DFT results

Sc2O3 (P-3m1) was studied in PW91 (remark: doubtful: it includes the strain energy of another functional's geometry), where its E<sub>form</sub> equals -3.5 eV per atom. Experimentally, Sc2O3 (cubic, Ia-3) has a formation enthalpy of -1909 kJ/mol.
Ge<sub>2</sub>N<sub>2</sub>O (Cmc2<sub>1</sub>, #36) was studied in DFT-r2SCAN, where its modulus of rigidity (Hill average) equals 65.77 GPa, its Young's modulus (Voigt–Reuss–Hill average) equals 157.0 GPa, its Hill-averaged Poisson ratio equals 0.193, its polycrystalline longitudinal elastic wave velocity v<sub>l</sub> equals 6.163 km s⁻¹, its transverse sound velocity v<sub>t</sub> of the polycrystalline aggregate equals 3.800 km s⁻¹ and its Debye temperature derived from elastic moduli equals 520.3 K.